First-principles data

[PBEsol] MgCd6Te7 (space group R3m): formation energy = -0.4 eV per atom
[PBE+U] FeRhF5 (space group C2/c): magnetic moment = 0.0 μB per atom
[SOGGA] Hg2Cd3S4Te (space group R3m), +0.75% (10-10) biaxial strain: volume = 27 Å³ per atom
[HSE06] Cd2GaBiO6 (space group R3): theoretical smallest direct gap = 1.476 eV
[r²SCAN] Au3Ni5 (space group I-4m2), spin polarization neglected: lattice constant a = 3.703 Å, lattice constant c = 15.28 Å, density = 14.02 g/cm³, mean distance to the nearest neighbour = 2.580 Å
[PBEsol] Sr3Al2O6 (tristrontium aluminate) (space group I4/mmm), -2.4% (100) biaxial strain: hole mass (harmonic mean over directions) = 1.061 m_e, energy relative to the unstrained cell = 9.356 meV/atom, mean in-plane stress, positive in tension = -5.037 GPa
[SevenNet-l3i5 (machine-learned potential)] BaTiO3 (barium titanate) (space group Amm2), [001], [010] shear strain component = +1.8%: energy relative to the unstrained cell = 0.220 meV/atom, shear stress = 0.288 GPa
[r²SCAN] ordered Hf0.5Ti0.5Pd3 (space group P4/mmm) (remark: doubtful: the average over energy may be far from the value at the Fermi level itself, and can even change the other way): density of states within about 0.4 eV of the Fermi level = 0.616 states/eV per atom
[MACE-MPA-0 (machine-learned potential)] YPd5S (space group P4/mmm): elastic constant C44 = 31.91 GPa, Poisson's ratio (Hill average) = 0.356, longitudinal speed of sound in a polycrystal = 4.281 km/s, transverse speed of sound in a polycrystal = 2.027 km/s, elastic Debye temperature = 264.2 K
[PBEsol] B3P2As (space group Pmm2), external pressure of 8 GPa (remark: doubtful): mean electronic relative permittivity = 9.542, long-wavelength refractive index (mean over directions) = 3.089
[rev-vdW-DF2] Hf4FeIr3 (space group I4/mmm): density of states within about 0.2 eV of the Fermi level = 0.713 states/eV per atom, spin polarisation near the Fermi level = 8.25 %, largest spin moment on one atom = 1.321 μB
[LDA] AgAlGeS4 (space group P1) (remark: doubtful: it includes the strain energy of another functional's geometry): formation energy = -0.6 eV per atom